Computed values

Formula	Space group	Case	Functional	Remark	Be 1s XPS chemical shift vs. Be on the B site (q = -1) [eV]
BN	F-43m	Be on B's site next to C on B's site, charge 0, atom: Be with 4 N at 1.64 to 1.68 Å, part of the defect	r2SCAN ΔSCF	such values missed their lab check, which had only other elements	0.80